DFT results

crystal  case  theory  remark  result
OH-terminated wurtzite ZnO(0001) with a bridging hydroxyl density of 5.6 nm⁻²  reaction [C6H5N]H* + MoCl5 → [C6H5N]MoCl4* + HCl at a full inhibitor layer of aniline (bound by aniline + OH* → C6H6N* + H2O; 4.9 per nm²), lateral cell area: 1.44 nm²  optB88-vdW//r2SCAN+rVV10  not checked against measurements; from a constrained structure, not a true saddle; the polar slab has an unscreened field  apparent activation energy relative to the separated reactants 3.51 eV
amorphous HfO2 with 6.7 OH per 100 Å² of surface  reaction Si(nPr)Cl3 → Si(nPr)Cl2* + Cl* (Si(nPr)Cl3 = trichloro(propyl)silane), lateral cell area: 1.19 nm²  r2SCAN+rVV10  this method missed its lab check on barriers; a lower path may exist; one patch of a glass that a learned potential made; other bonds change too  apparent activation energy relative to the separated reactants -0.43 eV
bare (110) face of tungsten  reaction MoCp2H2 → C10H11Mo* + H* (by C-H scission; MoCp2H2 = bis(cyclopentadienyl)dihydridomolybdenum) at a full inhibitor layer of butanethiol (bound by BuSH → C4H9S* + ½ H2; 6.1 per nm²), less one molecule per cell,, lateral cell area: 1.48 nm²  r2SCAN+rVV10  not checked against measurements; an unconfirmed saddle; the inhibitors move aside, over an unknown barrier; the reference layer relaxed to a lower form  apparent activation energy relative to the separated reactants 0.56 eV; transition-state energy relative to the adsorbed state 1.13 eV
bare (110) face of molybdenum  reaction [C2H5O]* + Ru(tmm)(CO)3 → [C2H5O]Ru(tmm)(CO)2* + CO (Ru(tmm)(CO)3 = tricarbonyl(trimethylenemethane)ruthenium) at a full inhibitor layer of ethanol (bound by EtOH → C2H5O* + ½ H2; 5.9 per nm²), less one molecule per cell,, lateral cell area: 1.54 nm²  optB88-vdW//r2SCAN+rVV10  not checked against measurements; a lower path may exist; from a constrained structure, not a true saddle; the reference layer relaxed to a lower form; the top may be a constrained point on the way into the layer  apparent activation energy relative to the separated reactants 0.58 eV
bare (0001) face of ruthenium  reaction [C2H3O2]* + Ru(acac)3 → acac* + [C2H3O2]Ru(acac)2* (Ru(acac)3 = tris(acetylacetonato)ruthenium) at a full inhibitor layer of acetic acid (bound by AcOH → C2H3O2* + ½ H2; 7.6 per nm²), less one molecule per cell,, lateral cell area: 1.57 nm²  rev-vdW-DF2//r2SCAN+rVV10  not checked against measurements; from a constrained structure, not a true saddle; its electronic state is in doubt  apparent activation energy relative to the separated reactants 5.29 eV; transition-state energy relative to the adsorbed state 6.22 eV
bare (111) face of copper  reaction [C3H7O]* + Hf(NMe2)4 → NMe2* + [C3H7O]Hf(NMe2)3 (Hf(NMe2)4 = tetrakis(dimethylamido)hafnium) at a full inhibitor layer of isopropanol (bound by iPrOH → C3H7O* + ½ H2; 3.4 per nm²), less one molecule per cell,, lateral cell area: 1.48 nm²  optB88-vdW//r2SCAN+rVV10  not checked against measurements; from a constrained structure, not a true saddle; the products lie above the transition state; the top may be a constrained point on the way into the layer  apparent activation energy relative to the separated reactants -0.32 eV
bare (111) face of platinum  reaction MoCl5 → MoCl4* + Cl* at a full inhibitor layer of butanethiol (bound by BuSH → C4H9S* + ½ H2; 5.4 per nm²), less one molecule per cell,, lateral cell area: 1.67 nm²  rev-vdW-DF2//r2SCAN+rVV10  not checked against measurements; from a constrained structure, not a true saddle; the inhibitors move aside, over an unknown barrier  apparent activation energy relative to the separated reactants -0.54 eV; transition-state energy relative to the adsorbed state 0.71 eV; shift of the transition-state energy by the inhibitor, inhibited less uninhibited surface, each at its best site 1.82 eV
native oxide of tungsten, modeled as amorphous WO3 with 4.1 OH per nm²  reaction O-H* + HfCl4 → O-HfCl3* + HCl at a full inhibitor layer of butylphosphonic acid (bound by BuPO3H2 + OH* → PC4H10O3* + H2O; 1.4 per nm²), lateral cell area: 1.46 nm²  ωB97M-V//r2SCAN+rVV10  not checked against measurements; one patch of a glass that a learned potential made  apparent activation energy relative to the separated reactants -0.45 eV; transition-state energy relative to the adsorbed state 0.79 eV; shift of the transition-state energy by the inhibitor, inhibited less uninhibited surface, each at its best site 0.26 eV; E(adsorbed products) − E(separated reactants) -1.33 eV; reaction energy from the separated reactants to the separated products -0.99 eV
bare (100) face of TiN  reaction Mo(CO)6 → Mo(CO)5* + CO* at a full inhibitor layer of CF3COOH (bound by CF3COOH → C2O2F3* + ½ H2; 5.6 per nm²), lateral cell area: 1.78 nm²  r2SCAN+rVV10  not checked against measurements; a surface atom is drawn up, over an unknown barrier; from a constrained structure, not a true saddle  apparent activation energy relative to the separated reactants 4.27 eV; transition-state energy relative to the adsorbed state 4.63 eV; shift of the transition-state energy by the inhibitor, inhibited less uninhibited surface, each at its best site 5.36 eV
amorphous SiO2 with 4.1 OH per nm²  reaction O-[C3H9Si]* + Y(MeCp)3 → O-Y(MeCp)2* + [C3H9Si]MeCp (Y(MeCp)3 = tris(methylcyclopentadienyl)yttrium) at a full inhibitor layer of (dimethylamino)trimethylsilane (bound by SiMe3(NMe2) + H* → SiC3H9* + C2H7N; 2.8 per nm²), 1.45 nm² cell  r2SCAN+rVV10  not checked against measurements; a higher saddle may lie on the way; one patch of a glass that a learned potential made; the slab has a lower form  apparent activation energy relative to the separated reactants 2.88 eV; transition-state energy relative to the adsorbed state 3.64 eV
a-MoO3 surface (4.1 OH nm⁻²) representing the native oxide of molybdenum  reaction O-H* + Ru(tmm)(CO)3 → O-Ru(CO)3(tmm·H)* (Ru(tmm)(CO)3 = tricarbonyl(trimethylenemethane)ruthenium) at a full inhibitor layer of bis(dimethylamino)dimethylsilane (bound by SiMe2(NMe2)2 + H* → SiC4H12N* + C2H7N; 2.0 per nm²), less one molecule per cell,, lateral cell area: 1.46 nm²  rev-vdW-DF2//r2SCAN+rVV10  not checked against measurements; an unconfirmed saddle; one patch of a glass that a learned potential made  apparent activation energy relative to the separated reactants 0.63 eV; transition-state energy relative to the adsorbed state 1.40 eV; shift of the transition-state energy by the inhibitor, inhibited less uninhibited surface, each at its best site 0.44 eV
hydroxylated hexagonal La2O3(0001) (10.0 OH/nm²)  reaction HfCl4 → HfCl3* + Cl* at a full inhibitor layer of aniline (bound by aniline + OH* → C6H6N* + H2O; 3.3 per nm²), lateral cell area: 1.20 nm²  r2SCAN+rVV10  not checked against measurements; from a constrained structure, not a true saddle; other bonds change too; the slab has a lower form; the surface has many forms, and lower ones may exist; the top may be a constrained point on the way into the layer  apparent activation energy relative to the separated reactants 0.03 eV; shift of the transition-state energy by the inhibitor, inhibited less uninhibited surface, each at its best site 3.22 eV
amorphous RuO2 film on Ru(0001) bearing 3.8 OH/nm² (model of the native oxide on Ru)  reaction [C2H3O2]* + Ru(EtCp)2 → EtCp* + [C2H3O2]Ru(EtCp)* (Ru(EtCp)2 = bis(ethylcyclopentadienyl)ruthenium) at a full inhibitor layer of acetic acid (bound by AcOH + OH* → C2H3O2* + H2O; 3.8 per nm²), less one molecule per cell,, lateral cell area: 1.57 nm²  rev-vdW-DF2//r2SCAN+rVV10  not checked against measurements; from a constrained structure, not a true saddle; its electronic state is in doubt; one patch of a glass that a learned potential made; the reference layer relaxed to a lower form  apparent activation energy relative to the separated reactants 1.82 eV; transition-state energy relative to the adsorbed state 2.60 eV
wurtzite CoO(0001) with 5.7 bridging OH per nm² (a model of cobalt's native oxide)  reaction [C4H9O3P]* + HfCl4 → Cl* + [C4H9O3P]HfCl3* at a full inhibitor layer of butylphosphonic acid (bound by BuPO3H2 → PC4H10O3* + H*; 2.8 per nm²), less one molecule per cell,, 1.40 nm² cell  HSE06-D3(BJ)//r2SCAN+rVV10  not checked against measurements; from a constrained structure, not a true saddle  apparent activation energy relative to the separated reactants -2.34 eV; transition-state energy relative to the adsorbed state 0.93 eV
amorphous Si3N4 with 4.3 NH2 and 4.3 NH per nm²  reaction CCTBA → Co2(CO)5(C6H10)* + CO (CCTBA = dicobalt hexacarbonyl tert-butylacetylene), 1.16 nm² cell  rev-vdW-DF2//r2SCAN+rVV10  r2SCAN+rVV10 missed its lab check on barriers; its edge-sharing tetrahedra may be unusually reactive; one patch of a glass that a learned potential made; the reference surface relaxed to a lower form; the slab has a lower form  apparent activation energy relative to the separated reactants 0.55 eV
amorphous Al2O3 with 7.2 OH per 100 Å² of surface  reaction MoCl5 → MoCl4* + Cl* at a full inhibitor layer of FC6H4NH2 (bound by FC6H4NH2 + OH* → C6H5NF* + H2O; 3.6 per nm²), lateral cell area: 1.11 nm²  optB88-vdW//r2SCAN+rVV10  not checked against measurements; an unconfirmed saddle; one patch of a glass that a learned potential made; the slab has a lower form  apparent activation energy relative to the separated reactants 0.29 eV; shift of the transition-state energy by the inhibitor, inhibited less uninhibited surface, each at its best site 1.87 eV
bare C54-TiSi2(001)  reaction MoCl5 → MoCl4* + Cl* at a full inhibitor layer of bis(dimethylamino)dimethylsilane (bound by SiMe2(NMe2)2 → SiC4H12N* + C2H6N*; 1.3 per nm²), 1.57 nm² cell  optB88-vdW//r2SCAN+rVV10  not checked against measurements; from a constrained structure, not a true saddle; the inhibitors move aside, over an unknown barrier; the slab has a lower form  apparent activation energy relative to the separated reactants -5.30 eV; transition-state energy relative to the adsorbed state 0.19 eV; shift of the transition-state energy by the inhibitor, inhibited less uninhibited surface, each at its best site 1.50 eV
hydroxylated rutile SnO2(110), with 4.7 terminal OH and 4.7 bridging OH per nm²  reaction O-[C3H9Si]* + MoCl5 → O-MoCl4* + [C3H9Si]Cl at a full inhibitor layer of (dimethylamino)trimethylsilane (bound by SiMe3(NMe2) + H* → SiC3H9* + C2H7N; 2.3 per nm²), less one molecule per cell,, 1.29 nm² cell  optB88-vdW//r2SCAN+rVV10  not checked against measurements; a higher saddle may lie on the way; an unconfirmed saddle; sensitive to the slab's thickness  apparent activation energy relative to the separated reactants 2.26 eV; transition-state energy relative to the adsorbed state 3.71 eV
amorphous InGaZnO4 with 6.9 OH per 100 Å² of surface  reaction Ru(tmm)(CO)3 → Ru(tmm)(CO)2* + CO (Ru(tmm)(CO)3 = tricarbonyl(trimethylenemethane)ruthenium) at a full inhibitor layer of aniline (bound by aniline + OH* → C6H6N* + H2O; 4.3 per nm²), less one molecule per cell,, lateral cell area: 1.16 nm²  optB88-vdW//r2SCAN+rVV10  not checked against measurements; a higher saddle may lie on the way; one patch of a glass that a learned potential made; the slab has a lower form  apparent activation energy relative to the separated reactants 2.08 eV; transition-state energy relative to the adsorbed state 2.98 eV; shift of the transition-state energy by the inhibitor, inhibited less uninhibited surface, each at its best site 1.52 eV